Calculated properties

Q: What does B3LYP give for cesium potassium platinum fluoride (CsKPtF6) (space group F-43m, cubic) (+3% [111] uniaxial strain)?
A: The calculated smallest direct gap is 5.117 eV.